## Th₃Sb₂Te in P4/mmm, #123
r²SCAN results
largest atomic magnetic moment: 0.35 μ_B
spontaneous magnetization: 0.04 T
magnitude of the spin polarisation of the Fermi-level density of states: 7 %
FM stabilisation energy against the most favourable competing order: 14 meV per magnetic atom